Computed values

We ran r2SCAN+rVV10 on C4H6N4O3Se2 (P-1, #2) (at 3 GPa) and found that its volume is 9.7 Å^3/atom.
We ran PET-OMat-S (machine-learned potential) on Co2Ag2CuIr (C2/m, #12) and found that its volume is 14.2 Å^3/atom.
When SrSc2HfO6 (P-6m2, #187) is calculated with PBEsol, the theoretical band-gap energy is 0.00 eV.
When TaPt6Pb (P4/mmm, #123) is calculated with LAK (remark: doubtful: it includes the strain energy of another functional's geometry), the formation energy from the elements is -0.37 eV per atom.
When AgC5N6H3 (P21/c, #14) is calculated with r2SCAN, the wavenumber of the lowest-lying optical phonon at the Brillouin zone centre (negative if imaginary) is 16.93 cm^-1, the average electronic part of the relative permittivity is 3.559 and the directionally averaged long-wavelength refractive index is 1.887.
We ran rVV10 on C5H5ClIN (P21/m, #11) (-0.75% strain applied along the [001] axis) (remark: doubtful) and found that its mh* (harmonic average over directions) is 2.910 m_0.
We ran MACE-MPA-0 (machine-learned potential) on Bi2RuAlO6 (R-3) (+1% biaxial strain in the (0001) plane) and found that its volume is 12.2 Å^3/atom.
When tetragonal BaWO4 (-1.5% isotropic strain within the (001) plane) is calculated with HSE06@PBE, the theoretical band-gap energy is 6.50 eV.